Simulation summary

formula; space group; functional; remark; energy of mixing from Hf3Ru3BiAs2 and Hf3Ru3BiP2 in the P3 structure [meV/atom]
Hf₃Ru₃BiAsP; P6̄, no. 174; GGA-PBE; doubtful: it includes the strain energy of another functional's geometry; -12.96